| Compound | System | Theory | Remark | Free-surface segregation energy, ΔE_seg^FS, relative to substitutional solute in bulk Cu, with the solute where cleavage leaves it (negative = segregation favored) [eV] |
|---|---|---|---|---|
| sulfur at the Σ3 (112)[1-10] symmetric tilt grain boundary in fcc copper | A = 0.63 nm² per solute | DFT-r2SCAN | not checked against measurements | -2.23 |